Calculated properties

compound, case, theory, remark, transition level below conduction band (+1/-1) [eV], "transition level below conduction band (+1/-1, after any downhill hop at each charge) [eV]"
low-density a-InGaZnO4 (5.53 g/cm³) with interstitial H, "per-site values, averaged", r²SCAN, "a learned potential made the glass; not checked against measurements; the RPA puts such levels lower in energy; some of its traps are shallow in r2SCAN, and may ionise in a larger cell", -0.66, -0.68